Computed values

RPBE + harmonic transition-state theory on rescaled rev-vdW-DF2 geometries and vibrations predicts that outward migration of N at the C54-phase TiSi2(131) surface with mixed Si/Ti termination (axes a < b < c, the most weakly bound atom of an adsorbed layer of 9.5 N atoms/nm² (7 per cell), with the others left on the surface, from its most stable site up to 2.15 Å deep to that on the surface) (remark: not checked against measurements; the layer reconstructs the surface, and other reconstructions may be lower; a lower route may have been missed) has a base-10 logarithm of the rate constant in s⁻¹ at 200 °C of -8.6, a base-10 logarithm of the rate constant in s⁻¹ at 300 °C of -4.8 and a base-10 logarithm of the rate constant in s⁻¹ at 400 °C of -2.1.
BEEF-vdW + harmonic transition-state theory on rescaled rev-vdW-DF2 geometries and vibrations predicts that fluorine ingress at the (100) face of molybdenum (1.3 × 10¹⁴ F atoms/cm², migration from the most favorable site no deeper than 2.15 Å to the most favorable one 2.15–4.3 Å deep) (remark: not checked against measurements) has a base-10 logarithm of the rate constant in s⁻¹ at 200 °C of 4.1, a base-10 logarithm of the rate constant in s⁻¹ at 300 °C of 5.5 and a base-10 logarithm of the rate constant in s⁻¹ at 400 °C of 6.5.
rev-vdW-DF2 + harmonic transition-state theory predicts that outward fluorine transport at the (10-11)-oriented ruthenium surface (1.5 F nm⁻², initial state: lowest-energy site 2.15–4.3 Å deep, final state: lowest-energy site ≤ 2.15 Å deep) (remark: not checked against measurements; metastable, as a structure with a displaced host atom lies lower; the saddle leads to a state with a displaced host atom) has a base-10 logarithm of the rate constant in s⁻¹ at 200 °C of 6.6, a base-10 logarithm of the rate constant in s⁻¹ at 300 °C of 7.8 and a base-10 logarithm of the rate constant in s⁻¹ at 400 °C of 8.6.
RPBE + harmonic transition-state theory on rescaled rev-vdW-DF2 geometries and vibrations predicts that outward O diffusion at IrAl(110) (Al/Ir termination) (θ_O = 5.9 nm⁻² (3 atoms/cell), least-bound atom, IS: lowest minimum at depth 2.15–4.3 Å, FS: lowest subsurface minimum at depth ≤ 2.15 Å, rest of the adlayer still adsorbed) (remark: not checked against measurements; a whole plane shifted sideways, so it may depend on the slab's size; the saddle leads to a state with another adatom moved) has a base-10 logarithm of the rate constant in s⁻¹ at 200 °C of 6.3, a base-10 logarithm of the rate constant in s⁻¹ at 300 °C of 7.5 and a base-10 logarithm of the rate constant in s⁻¹ at 400 °C of 8.3.
rev-vdW-DF2 + harmonic transition-state theory predicts that outward P diffusion at Ti5Si3(0001) (Si/Ti termination) (P coverage 2.1 nm⁻², lowest-energy subsurface site (depth ≤ 2.15 Å) → lowest-energy adsorption site) (remark: not checked against measurements) has a base-10 logarithm of the rate constant in s⁻¹ at 200 °C of -16.8, a base-10 logarithm of the rate constant in s⁻¹ at 300 °C of -11.6 and a base-10 logarithm of the rate constant in s⁻¹ at 400 °C of -8.0.
transition-state theory on r2SCAN+rVV10 predicts that the reaction Si-O + NH3 → Si-NH2 + H-O of one molecule with one Si-O bond in amorphous TiSi2O6 (at one 1.6 Å bond picked as typical, with the attacked Si bonded to 4 O, and the leaving O to 1 Si and 2 Ti at angles of 100° and 151° to the bond) (remark: not checked against measurements; a learned potential made the glass; other bonds change too; the search is unsure in glasses with a metal; includes the molecule's move from another atom, where it may react more easily; the attacked bond doesn't fully break; no tunnelling or back reaction) has a lg k at 400 °C (rate constant k in s⁻¹, reactant molecule already beside the bond) of -1.9 and a lg k at 900 °C (rate constant k in s⁻¹, reactant molecule already beside the bond) of 4.5.
transition-state theory on r2SCAN+rVV10 gives the reaction Al-N + H2 → Al-H + H-N of one molecule with one Al-N bond in amorphous Al3O3N (at one 1.92 Å bond picked for a low transition state, with the attacked Al bonded to 1 O and 3 N, and the leaving N to 4 Al at angles of 101°, 106° and 133° to the bond) (remark: not checked against measurements; a learned potential made the glass; other bonds change too; may be several orders of magnitude too high; the search is unsure in glasses with a metal; no tunnelling or back reaction) a lg k at 25 °C (rate constant k in s⁻¹, reactant molecule already beside the bond) of -0.6 and a log10(r/s⁻¹) for the per-bond rate r at 25 °C and an equilibrium gas pressure of 1 bar of -19.8.
RPBE + harmonic transition-state theory on rescaled rev-vdW-DF2 geometries and vibrations gives inward diffusive transport of F at the mixed Si–Ti termination of TiSi(210) (axes b < c < a, 1.0 F atoms/nm², from its most stable site on the surface to that up to 2.15 Å deep) (remark: not checked against measurements) a base-10 logarithm of the rate constant in s⁻¹ at 200 °C of -24.7, a base-10 logarithm of the rate constant in s⁻¹ at 300 °C of -18.3 and a base-10 logarithm of the rate constant in s⁻¹ at 400 °C of -13.8.
rev-vdW-DF2 + harmonic transition-state theory predicts that migration of the H atom deeper into Mo3Si at its Si-terminated (110) surface (weakest-bound adatom at 10.3 H/nm² coverage (7 per cell), other adatoms staying on the surface, most stable surface site → most stable site within 2.15 Å below the surface, tunneling neglected) (remark: not checked against measurements; a lower route may have been missed) has a base-10 logarithm of the rate constant in s⁻¹ at 200 °C of 2.2, a base-10 logarithm of the rate constant in s⁻¹ at 300 °C of 4.1 and a base-10 logarithm of the rate constant in s⁻¹ at 400 °C of 5.4.
RPBE + harmonic transition-state theory on rescaled rev-vdW-DF2 geometries and vibrations predicts that inward transport of H at the Al-terminated γ-TiAl(110) surface (indices of the four-atom cell, 1.5 H atoms/nm², from its most stable site up to 2.15 Å deep to that 2.15 to 5 Å deep, no tunneling) (remark: not checked against measurements) has a base-10 logarithm of the rate constant in s⁻¹ at 200 °C of 7.4, a base-10 logarithm of the rate constant in s⁻¹ at 300 °C of 8.4 and a base-10 logarithm of the rate constant in s⁻¹ at 400 °C of 9.0.
transition-state theory on r2SCAN+rVV10 gives the reaction Si-C + HBr → Si-Br + H-C of one molecule with one Si-C bond in hydrogenated amorphous silicon carbide (SiC:H) with 42% H (modelled as Si40C44H60) (at one 1.88 Å bond picked as typical, with the attacked Si bonded to 3 C and 1 Si, and the leaving C to 2 H and 2 Si at angles of 101°, 113° and 116° to the bond) (remark: not checked against measurements; the glass is a bond-switching model; other bonds change too; may be several orders of magnitude too high; a higher saddle may lie on the way; no tunnelling or back reaction) a lg k at 25 °C (rate constant k in s⁻¹, reactant molecule already beside the bond) of 6.3 and a log10(r/s⁻¹) for the per-bond rate r at 25 °C and an equilibrium gas pressure of 1 bar of -30.7.
transition-state theory on r2SCAN+rVV10 predicts that the reaction Si-Si + H2 → Si-H + H-Si of one molecule with one Si-Si bond in Si52N56H16 supercell representing Si-rich amorphous SiN:H with 13 at% H (local environment of one typical 2.37 Å bond: 1 H, 2 N and 1 Si around the attacked Si, 2 N and 2 Si around the departing Si, with angles of 105°, 115° and 124° to the bond at the latter) (remark: not checked against measurements; the glass is a bond-switching model; other bonds change too; may be several orders of magnitude too high; the highest of 2 saddles; rough, as the saddle's unstable mode wasn't resolved; a higher saddle may lie on the way; no tunnelling or back reaction) has a lg k at 25 °C (rate constant k in s⁻¹, reactant molecule already beside the bond) of 4.3 and a log10(r/s⁻¹) for the per-bond rate r at 25 °C and an equilibrium gas pressure of 1 bar of -32.7.